{"compound": "Cu3Ga3SSe2Te3", "system": "two-dimensional crystal", "method": "PBEsol", "remark": "doubtful", "E_vac − E_CBM [eV]": 4.82}
{"compound": "InO6ScZn3", "space_group": "R3m", "method": "r²SCAN", "harmonic average of the effective mass of holes over crystal directions [m_0]": 1.282}
{"compound": "As3Ga2NSc2", "space_group": "I4/mmm", "method": "PBEsol", "volumetric mass density [g cm⁻³]": 5.553, "mean nearest-neighbour (NN) spacing [Å]": 2.343, "unit-cell parameter a [Å]": 5.031, "lattice parameter c [Å]": 11.06, "avg. 1NN shell distance (Ga site) [Å]": 1.974}
{"compound": "Cl3HgRb", "space_group": "Pm-3m", "system": "on the lattice of KHgCl3", "method": "PBE", "DOS within ~0.2 eV of E_F [states/eV per atom]": 0.078}
{"compound": "C2FeLiO6", "space_group": "R32", "method": "PBE", "unit-cell parameter a [Å]": 4.633, "lattice parameter c [Å]": 16.24, "volumetric mass density [g cm⁻³]": 3.017, "mean nearest-neighbour (NN) spacing [Å]": 1.469}
{"compound": "GeN2OSi", "space_group": "P21", "system": "-0.75% biaxial strain in the (010) plane", "method": "PBEsol", "lowest zone-centre optic mode frequency (negative when imaginary) [cm^-1]": 158.8, "mean electronic dielectric constant ε_∞": 3.722, "static refractive index n(0) averaged over directions": 1.929}
{"compound": "GaSb3SeTe5", "space_group": "Imm2", "system": "-1% uniaxial strain along [010]", "method": "PBEsol", "ΔE vs. the undeformed cell [meV per atom]": 1.363, "axial stress under uniaxial loading (tensile positive) [GPa]": -1.433}
{"compound": "ordered MgS0.5Se0.5", "space_group": "P4/mmm", "system": "-0.75% uniaxial strain along [110]", "method": "GW (G0W0@PBE)", "calculated smallest direct gap [eV]": 3.607}